DFT results

According to LAK, Ir substituting for Hg in stannite Cu2HgSiTe4 in I-42m (1 in 5) has a computed energy of the lowest unoccupied state relative to the highest occupied state of 0.000 eV.